Simulation summary

Calculations on In3GaSe3S (space group P3m1, #156) (at a pressure of 1 GPa) with PET-OMAD-S+D3(BJ) (machine-learned potential) yield an atomic volume of 25.0 Å³/atom.
Calculations on Al6N5P (space group Cm, #8) ((001) in-plane biaxial strain of -2%) with DFT (PBE) yield an atomic volume of 11.7 Å³/atom.